Simulation summary

crystal & space group & system & theory & result \\
\hline
Cs2Pb2O3 & #199 & - & r²SCAN & ρ_calc 6.37 g/cm3; decomposition energy (negative if stable) -52 meV atom⁻¹; cohesive energy per atom 3.61 eV per atom \\
Ca2AsS & #166 & - & r²SCAN & ρ_calc 3.14 g/cm3; cohesive energy per atom 4.21 eV per atom; N(EF) 0.492 per eV per atom \\
HgCd2 & #194 & - & r²SCAN+rVV10 & ρ_calc 10.60 g/cm3; decomposition energy (negative if stable) 36 meV atom⁻¹; cohesive energy per atom 1.11 eV per atom; N(EF) 0.31 per eV per atom \\
Cd3Te2S & #156 & - & r²SCAN+rVV10 & ρ_calc 5.53 g/cm3; decomposition energy (negative if stable) 45 meV atom⁻¹; cohesive energy per atom 2.56 eV per atom \\
Ti2PoO6 & #2 & - & HSE & static dielectric constant 51.6 \\
Na7Ca2Pd & P4/mmm & - & r²SCAN & minimum plasma energy over polarizations 4.49 eV; second-largest principal plasma energy ħω_p as a fraction of the largest 0.95; fraction of incident solar radiation absorbed by a flat surface 12 %; luminous transmittance in daylight (10 nm film) 75 %; localised surface plasmon Q factor (−ε1/ε2) for 633 nm light 6.34; power reflection coefficient at 633 nm 91 % \\
olivine-type Mg2GeSe4 & - & - & Meep, on r²SCAN with the gap of HSE06 & wire grid polarizer contrast ratio at 248 nm 22.9 dB; WGP transmittance at 248 nm 46 % \\
Hg4MoO5 & #13 & - & r²SCAN+rVV10 & bulk modulus 39 GPa \\
TaWO5 & #15 & - & Meep, on r²SCAN+U with the gap of HSE06 & wire grid polarizer contrast ratio at 365 nm 10.4 dB; WGP transmittance at 365 nm 80 % \\
Si15C12N4 & #217 & - & r²SCAN & ρ_calc 3.21 g/cm3; decomposition energy (negative if stable) 47 meV atom⁻¹; cohesive energy per atom 6.30 eV per atom \\
α-Hg2MoO4 & C2/c & - & r²SCAN & volume 16.4 Å³/atom \\
Y3N2S & #164 & wavelength: 555, thickness: 200 & PBEsol, from the optical spectrum & Drude plasma frequency 3.96 eV \\